Computed values

Task: estimate the r²SCAN+rVV10 with HSE06 band edges result for P21/c ZrO2(11-1) on P21/c TaON(11-1).
Answer: valence band offset ΔE_v (positive if lower in TaON) -1.18 eV and conduction band offset ΔE_c (positive if lower in TaON) 0.945 eV